crystal	space group	case	method	remark	result
Al3Rh2Ir	P4/mmm	(110) surface plane, thickness t = 8.4 Å	DFT (PBEsol)	-	calculated bandgap energy 0.0 eV
aurous iodide	C2/m	freestanding sheet, 4 monolayers	rVV10	-	average distance from each atom to its closest neighbor 2.669 Å; thickness between the outermost atoms 22.76 Å; average interlayer distance d 6.337 Å
Pd9ZrSb2	P4/mmm	-	vdW-DF3-opt1	-	density of states within about 0.4 eV of the Fermi energy 0.472 states/eV per atom
WMoSi6C8	Amm2	-	DFT (r2SCAN)	doubtful: the cells may be in different spin or electronic states, so their differences needn't come from the stated change	density of states within about 0.4 eV of the Fermi energy 0.501 states/eV per atom; ΔE_mix vs. Fmm2 MoSi3C4 and Fmm2 WSi3C4 26.66 meV/atom
VS2N3Br2	P-1	neutral Xe_i defect, supercell size: 32 atoms, reference: pure elements	rVV10	-	defect formation enthalpy ΔH_f 1.4 eV
Zn4MgS3Te2	Cm	neutral v_Te defect (next to 1 Mg and 3 Zn), supercell size: 30 atoms, reference: pure elements	DFT (LDA)	doubtful: it includes the strain energy of another functional's geometry	defect formation enthalpy ΔH_f 3.0 eV
La2AsSe	Pmmn	neutral v_La defect (next to 2 As and 4 Se), cell size N_atoms = 32	EV93	-	density of states within about 0.4 eV of the Fermi energy 0.356 states/eV per atom
Al3Ag5	R3m	(11-20) surface plane, thickness t = 4.4 Å	DFT (r2SCAN)	-	density of states within about 0.2 eV of the Fermi energy 0.470 states/eV per atom
Cu2La2O5	Pbam	Au_Cu defect, 1/8 substitution	hybrid DFT (HSE06)	doubtful: it includes the strain energy of another functional's geometry	substitution energy 2.1 eV
Ta3Pd	Pm-3n	-	DFT (PBEsol)	-	density of states within about 0.4 eV of the Fermi energy 1.000 states/eV per atom
ScRbTe2	R-3m	(11-20) surface plane, thickness t = 10.6 Å	DFT (r2SCAN)	-	ionization energy 4.3 eV
HgCd4O5	C2/m	Cl_O defect (next to 6 Cd), 1/15 substitution	DFT (LDA)	doubtful: it includes the strain energy of another functional's geometry	substitution energy 1.0 eV
CdZnIr4Mg6Si4	Cm	-	DFT (r2SCAN)	-	calculated bandgap energy 0.0 eV
NbCo5	Cmmm	-	PBEsol+DMFT	-	maximum dynamically screened moment of a d shell in the paramagnetic state 0.582 μ_B; largest instantaneous d-shell moment m_inst 1.738 μ_B; quasiparticle mass renormalisation 1.858
Cu2AgCo3	Pm	-	DFT (PBEsol)	-	volume 12 Å3/atom
AlGaZn2Ca	-	(100) thin film, ~10 Å slab cut parallel to {100} of the tetragonal parent structure, with In occupying the outermost Al sites	HSEsol	doubtful	density of states within about 0.2 eV of the Fermi energy 0.318 states/eV per atom
Sn3Pb4Se2Te5	Cm	In_Pb defect (site 4 of 4), 1/12 substitution	DFT (r2SCAN)	-	lattice parameter a 7.761 Å; b-axis lattice constant 4.487 Å; length of lattice vector c 25.83 Å; mean distance between the dopant and its 6 nearest neighbours 3.194 Å; ΔV_atom/V_atom -0.694 %
KNaSn2Cl6	R3	neutral Cl vacancy (site 1 of 2), 30-atom cell, from the pure elements	DFT (r2SCAN)	-	defect formation enthalpy ΔH_f 3.3 eV
ThPbBr6	P-31c	-	r2SCAN+rVV10	-	formation energy from the elements -1.8 eV per atom
Ga2BP3	Cm	(010) surface, 5.4 Å film	hybrid DFT (HSE06)	doubtful: it includes the strain energy of another functional's geometry	E_surf 1.0 J m⁻²
Ti2Hf3S10	C2/m	freestanding sheet, layer number N = 1	r2SCAN+D3(BJ)	-	conduction band minimum below the vacuum level 5.7 eV
In2Hf6N	Fm-3m	-	hybrid DFT (HSE06)	doubtful: it includes the strain energy of another functional's geometry	formation energy from the elements -0.5 eV per atom
PdCuAl2	Fm-3m	(110) surface, 6.4 Å film	r2SCAN+SOC	doubtful	density of states within about 0.2 eV of the Fermi energy 0.351 states/eV per atom
Mn2Fe3PtNi2	Pm	neutral Fe-on-Pt antisite, 32-atom cell	DFT (r2SCAN)	-	average outward movement of the atoms coordinating the defect site -0.025 Å; largest displacement of a host atom 0.079 Å